1. MgO [Fm-3m], Gd on Mg's site, charge +1, no free-carrier scattering, 1e20 defects/cm³: r2SCAN + T-matrix and Boltzmann transport (remark: this method missed its lab check on dopants that give free carriers) lattice thermal conductivity κL at 300 K in the mass-only approximation for defect scattering 42.5 W/m·K
2. zero-bias MIM junction of FE Hf0.5Zr0.5O2(001) (Pca2_1) with Mo(110) on both sides, thickness 8 cation layers, ordered alloy, bcc-Mo strained to the film's in-plane lattice, single domain, abrupt interfaces, cubic fluorite as the polarization reference, top interface enriched by 1/6 O per outermost cation, polarization pointing up: TASK on r2SCAN+rVV10 geometries (remark: the same calculation in HSE06 missed its lab check) EC − EF at the interface that the polarisation points away from 1.96 eV, n-type Schottky barrier with polarisation pointing towards the interface 1.84 eV, hole Schottky barrier height with polarization pointing away from the interface 3.39 eV, hole SBH at the interface on the head side of the polarization vector 3.50 eV
3. H_i in a-In-Ga-Zn-O (In:Ga:Zn = 10:1:1), sample mean, EF at the conduction-band edge, referenced to ½H2: HSE06 (relaxed in HSE06) (remark: a learned potential made the glass; not checked against measurements) formation energy of the most favorable site in the +1 charge state -1.68 eV, formation energy at the most stable site in charge state -1 (hydride only at charge -1) 0.75 eV
4. the reaction CH3CC* → CH2CC* + H* on Ru(10-11): rev-vdW-DF2 C–H distance in the transition state, breaking bond 1.55 Å, abs(ν_imag) at the TS, rigid slab 862 cm^-1, q_Bader(ads) at the TS -0.73 e, ZPE difference between transition state and initial state -0.13 eV
5. SiO2 (amorphous, Si:OH = 6:1, model formula Si36O75H6), reaction Si-OH + HF → Si-F + H2O of one molecule with one Si-OH bond, one typical bond, r(Si–O) = 1.61 Å, CN(attacked Si) = 4 O, CN(leaving O) = 1 H + 1 Si, θ at O = 124° relative to the bond: r2SCAN+rVV10 (remark: barely checked against measurements; the glass is a bond-switching model; probably about 0.2 eV too low, to judge by coupled cluster on molecules; the highest of 2 saddles) energy of the transition state with respect to the separated reactants (free molecule and glass) 0.53 eV, activation barrier ΔE‡ referenced to the molecule's most stable precursor state at the bond 1.21 eV
6. gaseous ReCl5: ωB97M(2)//PBE0-D3(BJ) E(BS singlet) − E(triplet) 27.6 kJ/mol
7. a-HfO2 (6.7 OH/nm²), surface Hf atom (bonded to 6 O and H; 3.3 Å below the adsorbate-free surface's top heavy atom) beside intact adsorbed SiHMe3, areal coverage of 0.84 per square nanometer: r2SCAN ΔSCF on r2SCAN+rVV10 geometries (remark: its lab check passed, but had no case like this; one small patch, and a learned potential made the glass; less sure for a transition metal in a compound) ΔEB(Hf 4f7/2) relative to the substrate line 0.21 eV, ΔBE_initial(Hf 4f7/2) vs. substrate peak 0.17 eV, final-state term of ΔEB(Hf 4f7/2) relative to the substrate peak 0.04 eV
8. the aqueous cleavage of the Hf-O bond of Hf(OH)3-OY(OH)2(H2O) (a cluster model of doped or mixed HfO2) by HF2⁻, 3 further explicit waters, etchant at 1 mol/L, a path on which the metal first binds the new group: r2SCAN-D4/SMD//B3LYP-D4 (remark: this method missed its lab check; no saddle was found, so a constrained structure stands in for it; includes the metal's uptake of water; the metal may hold too few waters; forms with a further bridge, which can be much lower, were left out) Gibbs free energy of TS3 (Hf-O bond cleavage) relative to the separated reactants at 25 °C -97.6 kJ/mol
9. HBr adsorbed on Al-terminated Al3Ta(110): RPBE//rev-vdW-DF2 (remark: the same calculation in rev-vdW-DF2 missed its lab check) ΔE_ads (negative for stable adsorption) -0.03 eV
10. gas-phase dissociative ionization e⁻ + SnMe → Sn + CH3⁺ + 2 e⁻: CCSD(T)//ωB97X-D3(BJ) (remark: not checked against measurements; an atom's spin-orbit lowering may be too small) thermodynamic energy threshold E_thr at 0 K 12.02 eV
11. non-crystalline In–Ga–Zn oxide with [In]:[Ga]:[Zn] = 2:1:2, O atom (bonded to 1 Ga and 3 Zn; 2.71 Å from the defect) at an O vacancy holding two H (charge +2; as one H on metal and a hydroxyl; the missing O was bonded to 1 In, 1 Ga and 2 Zn; nearest metals Zn at 1.8 Å, Zn at 2.0 Å, Ga at 2.2 Å, In at 2.9 Å and Zn at 3.3 Å): r²SCAN (remark: not checked against measurements; a learned potential made the glass; without the cell's charged background, about 0.2 eV higher per unit of positive charge; with the core hole its sign may differ) O 1s binding energy shift in the initial-state approximation, relative to the O mean in the pristine film -0.19 eV, initial-state chemical shift of the O 1s XPS binding energy from the same atom's defect-free value 0.25 eV
12. dissociation of Rh(CH3CH(CH2)CH3)Cl2* into RhCl2* and CH3CH(CH2)CH3* on Al/Rh-terminated RhAl(110): RPBE//rev-vdW-DF2 transition-state energy relative to the adsorbed reactant 1.11 eV
13. Si–O scission in SiO2 by NH2OH(aq) (attacking atom: O, cluster model: Si(OH)2F-OSi(OH)3), associative pathway, 3 additional explicit waters, etchant concentration 1 mol/L: ωB97M-V/SMD//B3LYP-D4 (remark: this method missed its lab check) Gibbs energy of activation at 25 °C taken as the largest increase from the reactants or any preceding minimum 70.3 kJ/mol, lg(k/s⁻¹) per bond from Eyring theory at 25 °C and c(etchant) = 1 mol/L 0.5, log_10 of the per-bond second-order Eyring rate constant (M⁻¹ s⁻¹) at 25 °C in the dilute limit 0.5
14. aqueous-phase [Co(C3H2O4)(H2O)4]+, octahedral, singlet, ligand bound by 2 carboxyl O; ligand, in any protonation state: malonate: B3LYP-D4/C-PCM with no outer waters d(O–H) of the most positively charged hydrogen 0.974 Å, zero-point energy correction 418.6 kJ/mol, cobalt coordination number (CN) 6
15. non-crystalline SiO2 carrying 4.1 Si-CH3 terminations per nm² of surface, C atom (in a molecule with no bond to the surface; bonded to H, 2 C and Hf; one of 5 alike) of intact adsorbed HfCp(NMe2)3, areal coverage of 0.69 per square nanometer: r2SCAN+rVV10 (remark: one small patch, and a learned potential made the glass) bond length d(C-H) 1.08 Å, minimum bond distance r_min(C–C) 1.41 Å, maximum C–C bond length 1.42 Å, bond length d(C-Hf) 2.53 Å, Δz above the uppermost heavy atom of the adsorbate-free surface 2.7 Å
16. non-crystalline In–Ga–Zn oxide with [In]:[Ga]:[Zn] = 1:3:6, O atom (neighbours Zn at 1.85 Å (which has 3 O), Zn at 1.90 Å (4 O), Zn at 1.94 Å (4 O); 2.81 Å from the defect) at an O vacancy (charge 0; the missing O was bonded to 1 In, 1 Ga and 1 Zn; nearest metals Ga at 1.7 Å, In at 1.8 Å, Zn at 2.5 Å, Zn at 3.3 Å and Zn at 3.5 Å), 1 eV smearing, energy calibration from the experimental ZnO peak position: LAK with a full core hole on r2SCAN geometries (remark: such values missed their lab check; a learned potential made the glass) O K-edge XANES onset energy at σ = 0.25 Mb 531.08 eV, center of mass of the O K-edge XAS spectrum between 528 and 548 eV 538.31 eV, E_peak (O K-edge XAS, peak 1 of 3) 533.4 eV, E_peak (O K-edge XAS, 2nd of 3 peaks) 542.6 eV, O K-edge XANES peak position (peak 3 of 3) 546.3 eV
17. low-density a-InGaZnO4 (ρ = 5.53 g/cm³), O atom (bonded to 1 In, 2 Ga and 1 Zn; 3.51 Å from the defect) at an O vacancy (charge 0; the missing O was bonded to 2 In and 1 Ga; nearest metals In at 1.5 Å, Ga at 1.7 Å, In at 2.5 Å, Zn at 3.2 Å and In at 3.5 Å): LAK on r2SCAN geometries (remark: such values missed their lab check; a learned potential made the glass) ¹⁷O quadrupole coupling C_Q (eQV_zz/h) -3.34 MHz
18. the gas-phase oxidative addition CoCp(CO) + NH3 → CoH(NH2)Cp(CO): transition-state theory with Eckart tunneling on r2SCAN-D4//ωB97X-D3(BJ) (remark: the same calculation in ωB97M-V missed its lab check on rates; needs a change of spin, so may be far slower; may be far slower at low pressure) log10 k (k in cm³ molecule⁻¹ s⁻¹, 100 °C, singlet path, high-pressure limit) -21.2, log10 k (k in cm³ molecule⁻¹ s⁻¹, 200 °C, singlet path, high-pressure limit) -19.7, log10 k (k in cm³ molecule⁻¹ s⁻¹, 300 °C, singlet path, high-pressure limit) -18.7, log10 k (k in cm³ molecule⁻¹ s⁻¹, 400 °C, singlet path, high-pressure limit) -18.0
19. H12Si108 model of a-Si:H with 10% H, reaction Si-H + H2 → Si-H + H2 of one molecule with one Si-H bond, at one 1.5 Å bond picked for a low transition state, with the attacked Si bonded to 1 H and 3 Si, and the leaving H to 1 Si: transition-state theory on r2SCAN+rVV10 (remark: not checked against measurements; a learned potential made the glass; other bonds change too; the highest of 2 saddles; a higher saddle may lie on the way; no tunnelling or back reaction) base-10 logarithm of the ZPE-inclusive rate prefactor in s⁻¹ at 25 °C 13.8, log₁₀ k (k in s⁻¹, from the reactant complex, 400 °C) 7.9, base-10 logarithm of the ZPE-inclusive rate prefactor in s⁻¹ at 400 °C 13.2, log₁₀ k (k in s⁻¹, from the reactant complex, 900 °C) 10.0, base-10 logarithm of the ZPE-inclusive rate prefactor in s⁻¹ at 900 °C 13.0
20. gaseous MoOI4: PBE0-D3(BJ) shortest Mo-I distance from centre to ligand 2.630 Å, length of the longest bond between the Mo center and a ligand I atom 2.752 Å, d(Mo-O), central atom to ligand 1.632 Å, IAO atomic charge at the Mo centre 0.99 e, partial atomic charge of the central Mo by Bader partitioning 1.74 e
21. gas-phase dissociative electron attachment e⁻ + ZrCpF3 → ZrF3⁻ + Cp: ωB97M-V//ωB97X-D3(BJ) (remark: not checked against measurements) thermodynamic energy threshold E_thr at 0 K 3.18 eV
22. Ag_6 on clean GaN(10-10), minimum-energy configuration found, non-reacted with the surface: PBEsol (remark: the same calculation in r2SCAN+rVV10 missed its lab check; a larger cell may hold a lower, longer shape) energy gain per atom on clustering of isolated adatoms (positive if clustering is favourable) 0.79 eV, binding energy of one atom to the rest of the adsorbed cluster, relative to an isolated adatom (positive if bound) 0.79 eV, formation energy per atom with respect to bulk metal 0.75 eV, average binding energy per atom of the supported cluster, free-atom reference (positive = bound) 2.34 eV, fragmentation energy into adsorbed clusters of 4 and 2 atoms 0.69 eV, fragmentation energy into adsorbed clusters of 3 and 3 atoms 0.90 eV
23. Al [Fm-3m], in shear on (001) along [110], other stresses relaxed: RPBE (remark: the same calculation in r2SCAN missed its lab check; in r2SCAN an instability sets in before the peak) ideal shear strength τ_max (first peak of true stress vs. strain) 4.67 GPa
24. pristine NiSi(010) in the Pnma setting with b as the smallest lattice parameter, Cl atom (in Cl3Ti; bonded to Ti, and to Ni of the surface) of reacted TiCl4 (split into Cl3Ti (on Ni and Si) and Cl (on Si)), areal coverage of 0.89 per square nanometer: r2SCAN ΔSCF on r2SCAN+rVV10 geometries (remark: not checked against measurements; the thin slab distorts; the surface is metastable, as it has a lower form; other products may be lower) Cl 2p3/2 core-level shift (CLS) from Cl bound to Ti in gas-phase TiCl4 after conversion to the vacuum scale by adding the adsorbate-free surface's work function -2.85 eV, Cl 2p3/2 initial-state shift vs. Ti-bound Cl in TiCl4(g), adsorbate-free surface work function added -0.47 eV, core-hole screening part of the Cl 2p3/2 CLS relative to Cl bonded to Ti in an isolated TiCl4 molecule, with the pre-adsorption surface work function added to the binding energy -2.38 eV
25. NbSi2 [P6222], interstitial Si, in an open site, not as a dumbbell, lowest such form found: RPBE + dilute-defect thermodynamics (remark: not checked against measurements) effective formation energy at 300 °C in the stoichiometric crystal 3.21 eV, effective formation energy at 300 °C with 0.2 at.% excess Nb 4.29 eV, effective formation energy at 300 °C with 0.2 at.% excess Si 2.18 eV
26. hydrogen-terminated 4H-SiC(000-1) surface, neutral B atom on C's site, in-plane supercell area 0.98 nm²: r2SCAN+rVV10 average B–host bond length in the topmost atomic layer 1.99 Å, mean B–host bond length with B two atomic layers below the topmost layer 1.96 Å, mean length of the B atom's bonds to the host (in the fifth atomic layer) 1.94 Å, mean length of the B atom's bonds to the host (in the top atomic layer, without that site's H) 1.91 Å
27. bare W(110) slab, reaction Mo(C6H6)2 → C12H11Mo* + H* (by C-H scission) at a full inhibitor layer of acetic acid (bound by AcOH → C2H3O2* + ½ H2; 7.4 per nm²), less one molecule per cell,, surface cell area 1.48 nm², p = 10 Pa: transition-state theory on rev-vdW-DF2//r2SCAN+rVV10 (remark: not checked against measurements; a higher saddle may lie on the way; a lower path may exist; a product has no bond to the surface, and might desorb; a spectator ligand has slipped on or left its metal; a structure isn't fully relaxed; with estimated vibrations) log10 of the site-normalized net reaction rate in s⁻¹ at 150 °C, with competing channels neglected -47.8, log10 of the site-normalized net reaction rate in s⁻¹ at 250 °C, with competing channels neglected -38.8, log10 of the site-normalized net reaction rate in s⁻¹ at 350 °C, with competing channels neglected -32.6
28. aqueous Si–N bond cleavage in Si(NH2)2(OH)-NH2 (Si3N4 cluster model) by H2O with the assistance of H3PO4, associative pathway, 3 additional explicit waters, etchant concentration 1 mol/L: r2SCAN-D4/SMD//B3LYP-D4 (remark: this method missed its lab check; the change with temperature is unreliable; ωB97M-V's Si-N barriers are far below those from measured etch rates) lg(k/s⁻¹) per bond from Eyring theory at 80 °C and c(etchant) = 1 mol/L 7.7, lg(k/s⁻¹) per bond from Eyring theory at 160 °C and c(etchant) = 1 mol/L 8.8
29. AlH2(EtCp) adsorbed on Al/Ni-terminated NiAl(110): detailed balance with unit sticking on RPBE//rev-vdW-DF2 (remark: the same calculation in rev-vdW-DF2 missed its lab check on binding energies; some starts fell apart, so it may be short-lived) log10 k_des(200 °C) in s⁻¹ 4.9, log10 k_des(300 °C) in s⁻¹ 7.1, log10 k_des(400 °C) in s⁻¹ 8.6
30. Ce-doped polar orthorhombic Hf0.5Zr0.5O2 (Pca2₁) with Ce on 6.25% of cation sites, ε = +2% (biaxial), (001) film, Hf15Zr15Ce2O64 SQS supercell, uniform P reversal, oxygen moving across the cation planes via a Pbcm structure: LDA (remark: the same calculation in r2SCAN+rVV10 missed its lab check; real films switch at far lower fields) forward-switching intrinsic Ec, from the steepest gradient of the energy–polarization path 14.6 MV/cm, intrinsic coercive field for backward switching, from the steepest slope of the energy path 14.7 MV/cm
31. polar orthorhombic (Pca21) Hf0.25Zr0.75O2 with Ce on 6.25% of the cation sites, stress-free, one quasi-random Zr23Hf7Ce2O64 cell, single domain, axis 1 the long one and 3 along the polarization as counted from fluorite: PBEsol (remark: not checked against measurements) piezoelectric modulus d33 -2.8 pm/V, piezoelectric modulus d31 -2.1 pm/V, piezoelectric modulus d32 -2.8 pm/V, piezoelectric modulus d15 -2.5 pm/V, piezoelectric modulus d24 9.2 pm/V, clamped-film piezoelectric coefficient d33,f along c -4.44 pm/V
32. 4-formula-unit SrTiO3 perovskite supercell with 1 Zr substituted for Ti, (001)-oriented film clamped to a LaNiO3 substrate lattice, P4 phase, pseudocubic axes with a ≤ b, monodomain at 0 K and fixed strain: PBEsol (remark: the same calculation in r2SCAN+rVV10 missed its lab check; for one orientation of the dopants; the cell is polar, so this may be a frozen ferroelectric's response; omits the quantum motion that keeps real SrTiO3 non-polar) ⟨εs⟩ 54.1, out-of-plane static dielectric constant 44.4, static relative permittivity along the a axis 58.9, static relative permittivity along the b axis 58.9, c-axis static κ 44.4